DFT results

Calculations on the reaction [C5H7O2]* + Mo(CO)6 → [C5H7O2]Mo(CO)5* + CO at a full inhibitor layer of acetylacetone (enol) (bound by Hacac → C5H7O2* + ½ H2; 3.3 per nm²) on Mo (110), bare (1.54 nm² cell, gas at 10 Pa) with transition-state theory on r2SCAN+rVV10 (remark: not checked against measurements; an unconfirmed saddle; with estimated vibrations) yield an Arrhenius activation energy of the reaction from the adsorbed state at 250 °C of 2.15 eV, a log10(A / s⁻¹) for the reaction from the adsorbed state at 250 °C of 9.0, a log10 of the first-order rate constant for reaction of the adsorbed species, in s⁻¹, at 250 °C of -11.7, a log k_b (base 10, backward reaction, s⁻¹) at 250 °C of 6.0 and a base-10 logarithm of the reactive sticking coefficient, 250 °C of -24.7.

Calculations on the reaction O-H* + MoCp2H2 → O-MoH2(C5H5)* + CpH (MoCp2H2 = bis(cyclopentadienyl)dihydridomolybdenum) on a-Al2O3 with a surface OH coverage of 7.2 per nm² (1.11 nm² cell, gas at 10 Pa) with transition-state theory on rev-vdW-DF2//r2SCAN+rVV10 (remark: this method missed its lab check on sticking probabilities; one patch of a glass that a learned potential made; the slab has a lower form) yield an Arrhenius activation energy of the reaction from the adsorbed state at 250 °C of 1.51 eV, a log10 of the first-order rate constant for reaction of the adsorbed species, in s⁻¹, at 250 °C of -1.9, a log k_b (base 10, backward reaction, s⁻¹) at 250 °C of 7.7 and a base-10 logarithm of the reactive sticking coefficient, 250 °C of -10.8.

Calculations on the reaction [C4H10N]* + HfCp(NMe2)3 → NMe2* + [C4H10N]Hf(C5H5)(NMe2)2 (HfCp(NMe2)3 = (cyclopentadienyl)tris(dimethylamido)hafnium) at a full inhibitor layer of butylamine (bound by BuNH2 + OH* → C4H10N* + H2O; 4.2 per nm²), less one molecule per cell, on a-HfO2 with a surface OH coverage of 6.7 per nm² (1.19 nm² cell, gas at 10 Pa) with transition-state theory on r2SCAN+rVV10 (remark: not checked against measurements; from a constrained structure, not a true saddle; one patch of a glass that a learned potential made; the constraint may raise the top; with estimated vibrations) yield an Arrhenius activation energy of the reaction from the adsorbed state at 250 °C of 1.28 eV, a log10(A / s⁻¹) for the reaction from the adsorbed state at 250 °C of 8.1, a log10 of the first-order rate constant for reaction of the adsorbed species, in s⁻¹, at 250 °C of -4.2 and a base-10 logarithm of the reactive sticking coefficient, 250 °C of -16.6.

With transition-state theory on optB88-vdW//r2SCAN+rVV10, we obtain for the reaction RuO2(OH)(μ-O)* + H2 → RuHO(OH)2(μ-O)* on methylated amorphous SiO2 (a model of SiOCH), with 2.8 Si-CH3 and 1.4 OH per nm², carrying the product of C-H* + RuO4 → C-(RuO4·H)* (1.45 nm² cell, gas at 10 Pa) (remark: not checked against measurements; one patch of a glass that a learned potential made; the slab may have a lower form) an Arrhenius activation energy of the reaction from the adsorbed state at 250 °C of 1.18 eV, a log10 of the first-order rate constant for reaction of the adsorbed species, in s⁻¹, at 250 °C of -0.8, a log k_b (base 10, backward reaction, s⁻¹) at 250 °C of -2.7 and a log10 of forward reaction events per site per second at 250 °C, disregarding the reverse reaction of -8.8.

Calculations on the reaction [C2H3O2]* + Mo(CO)6 → [C2H3O2]Mo(CO)5* + CO at a full inhibitor layer of acetic acid (bound by AcOH → C2H3O2* + ½ H2; 7.4 per nm²), less one molecule per cell, on W (110), bare (1.48 nm² cell, gas at 10 Pa) with transition-state theory on optB88-vdW//r2SCAN+rVV10 (remark: not checked against measurements; a lower path may exist; with estimated vibrations) yield an Arrhenius activation energy of the reaction from the adsorbed state at 250 °C of 1.91 eV, a log10 of the first-order rate constant for reaction of the adsorbed species, in s⁻¹, at 250 °C of -8.4, a log k_b (base 10, backward reaction, s⁻¹) at 250 °C of 3.7 and a base-10 logarithm of the reactive sticking coefficient, 250 °C of -21.5.

Calculations on the reaction [C2H3O2]* + Mo(CO)6 → [C2H3O2]Mo(CO)5* + CO at a full inhibitor layer of acetic acid (bound by AcOH + NH2* → C2H3O2* + NH3; 4.3 per nm²) on a-Si3N4 surface bearing 4.3 NH2 groups and 4.3 NH groups per nm² (1.16 nm² cell, gas at 10 Pa) with transition-state theory on r2SCAN+rVV10 (remark: not checked against measurements; its edge-sharing tetrahedra may be unusually reactive; one patch of a glass that a learned potential made; the slab has a lower form; with estimated vibrations) yield an Arrhenius activation energy of the reaction from the adsorbed state at 250 °C of 1.28 eV, a log10(A / s⁻¹) for the reaction from the adsorbed state at 250 °C of 12.1, a log10 of the first-order rate constant for reaction of the adsorbed species, in s⁻¹, at 250 °C of -0.2, a log k_b (base 10, backward reaction, s⁻¹) at 250 °C of 9.6 and a base-10 logarithm of the reactive sticking coefficient, 250 °C of -11.8.

With transition-state theory on rev-vdW-DF2//r2SCAN+rVV10, we obtain for the reaction [C2H5S]* + HfCl4 → Cl* + [C2H5S]HfCl3 at a full inhibitor layer of ethanethiol (bound by EtSH → C2H5S* + ½ H2; 6.3 per nm²) on bare Ru(0001) (1.57 nm² cell, gas at 10 Pa) (remark: not checked against measurements; from a constrained structure, not a true saddle; with estimated vibrations) an Arrhenius activation energy of the reaction from the adsorbed state at 250 °C of 1.82 eV, a log10 of the first-order rate constant for reaction of the adsorbed species, in s⁻¹, at 250 °C of -5.5 and a base-10 logarithm of the reactive sticking coefficient, 250 °C of -20.5.

With transition-state theory on optB88-vdW//r2SCAN+rVV10, we obtain for the reaction [C2H3O2]* + WF6 → F* + [C2H3O2]WF5* at a full inhibitor layer of acetic acid (bound by AcOH → C2H3O2* + ½ H2; 5.6 per nm²), less one molecule per cell, on bare TiN(100) (1.78 nm² cell, gas at 10 Pa) (remark: not checked against measurements; from a constrained structure, not a true saddle; with estimated vibrations) an Arrhenius activation energy of the reaction from the adsorbed state at 400 °C of 1.99 eV, a log10 of the first-order rate constant for reaction of the adsorbed species, in s⁻¹, at 400 °C of -1.7 and a log10 of forward reaction events per site per second at 400 °C, disregarding the reverse reaction of -1.7.

With transition-state theory on HSE06-D3(BJ)//r2SCAN+rVV10, we obtain for the reaction O-H* + MoO2Cl2 → O-MoO2Cl* + HCl at a full inhibitor layer of bis(dimethylamino)dimethylsilane (bound by SiMe2(NMe2)2 + H* → SiC4H12N* + C2H7N; 2.0 per nm²), less one molecule per cell, on a-TiO2 with a surface OH coverage of 4.1 per nm² (1.46 nm² cell, gas at 10 Pa) (remark: not checked against measurements; one patch of a glass that a learned potential made; with estimated vibrations) an Arrhenius activation energy of the reaction from the adsorbed state at 400 °C of 0.87 eV, a log10 of the first-order rate constant for reaction of the adsorbed species, in s⁻¹, at 400 °C of 6.7, a log k_b (base 10, backward reaction, s⁻¹) at 400 °C of 8.3, an Arrhenius activation energy of the gaseous product's desorption step, 400 °C of 0.31 eV, a log10[k_des(product) (s⁻¹)] at 400 °C of 12.7 and a base-10 logarithm of the reactive sticking coefficient, 400 °C of -1.8.

With transition-state theory on optB88-vdW//r2SCAN+rVV10, we obtain for the reaction RuO4 → RuO3* + O* at a full inhibitor layer of 3-hexyne (bound by hexyne → C6H9* + ½ H2; 2.7 per nm²), less one molecule per cell, on bare Cu(111) (1.48 nm² cell, gas at 10 Pa) (remark: not checked against measurements; with estimated vibrations) an Arrhenius activation energy of the reaction from the adsorbed state at 250 °C of 0.15 eV, a log10 of the first-order rate constant for reaction of the adsorbed species, in s⁻¹, at 250 °C of 11.8, a log k_b (base 10, backward reaction, s⁻¹) at 250 °C of 11.0 and a log10 of forward reaction events per site per second at 250 °C, disregarding the reverse reaction of 4.3.

With transition-state theory on ωB97M-V//r2SCAN+rVV10, we obtain for the reaction OH* + Hacac → acac* + H2O (Hacac = acetylacetone (enol)) on a-Ta2O5 with a surface OH coverage of 4.7 per nm² (1.27 nm² cell, gas at 10 Pa) (remark: r2SCAN+rVV10 missed its lab check on sticking probabilities; one patch of a glass that a learned potential made; the slab has a lower form) an Arrhenius activation energy of the reaction from the adsorbed state at 250 °C of 0.34 eV, a log10 of the first-order rate constant for reaction of the adsorbed species, in s⁻¹, at 250 °C of 9.5, a log k_b (base 10, backward reaction, s⁻¹) at 250 °C of 12.4 and a base-10 logarithm of the reactive sticking coefficient, 250 °C of 0.0.

Calculations on the reaction O-H* + HfCl4 → O-HfCl3* + HCl at a full inhibitor layer of (dimethylamino)trimethylsilane (bound by SiMe3(NMe2) + H* → SiC3H9* + C2H7N; 2.7 per nm²), less one molecule per cell, on Mo native oxide, modeled as a-MoO3 with 4.1 OH/nm² (1.46 nm² cell, gas at 10 Pa) with transition-state theory on HSE06-D3(BJ)//r2SCAN+rVV10 (remark: not checked against measurements; a surface atom is drawn up, over an unknown barrier; an unconfirmed saddle; one patch of a glass that a learned potential made; with estimated vibrations) yield an Arrhenius activation energy of the reaction from the adsorbed state at 250 °C of 0.68 eV, a log10 of the first-order rate constant for reaction of the adsorbed species, in s⁻¹, at 250 °C of 6.6 and a base-10 logarithm of the reactive sticking coefficient, 250 °C of -0.9.

Calculations on the reaction O-H* + HfCpCl3 → O-Hf(C5H5)Cl2* + HCl (HfCpCl3 = trichloro(cyclopentadienyl)hafnium) on OH-covered Cu2O(100) (5.6 bridging OH per nm²), a model for native Cu oxide (1.43 nm² cell, gas at 10 Pa) with transition-state theory on r2SCAN+rVV10 (remark: this method missed its lab check on sticking probabilities; includes a rearrangement of the surface) yield an Arrhenius activation energy of the reaction from the adsorbed state at 250 °C of 0.65 eV, a log10(A / s⁻¹) for the reaction from the adsorbed state at 250 °C of 12.5 and a log10 of the first-order rate constant for reaction of the adsorbed species, in s⁻¹, at 250 °C of 6.3.

With transition-state theory on r2SCAN+rVV10, we obtain for the reaction Mo(cht)(CO)3 → C10H7MoO3* + H* (by C-H scission; Mo(cht)(CO)3 = tricarbonyl(cycloheptatriene)molybdenum) on Pt (111), bare (1.07 nm² cell, gas at 10 Pa) (remark: this method missed its lab check on sticking probabilities; a lower, reacted state exists; crowded by its periodic images; its electronic state is in doubt; the adsorbed molecule has a nearly broken bond) an Arrhenius activation energy of the reaction from the adsorbed state at 250 °C of 1.07 eV, a log10(A / s⁻¹) for the reaction from the adsorbed state at 250 °C of 14.0 and a log10 of the first-order rate constant for reaction of the adsorbed species, in s⁻¹, at 250 °C of 3.7.